Calculated properties

amorphous SiO2 with 4.1 OH per nm², surface O atom (bonded to Si, and to Hf of the adsorbate; 0.5 Å below the adsorbate-free surface's top heavy atom) beside the adsorbed product of the step (O)2HfCl2* + H2O → (O)2HfCl(OH)* + HCl (earlier: HfCl4 binds at O-H and loses Cl as HCl, then the grafted group loses Cl as HCl to another O-H), coverage 0.69 per nm²
functional: r2SCAN+rVV10
remark: one small patch, and a learned potential made the glass; the surface is metastable, as it has a lower form; the product may have lower forms
bond length O-Si: 1.59 Å
bond length O-Hf (to the adsorbate): 1.92 Å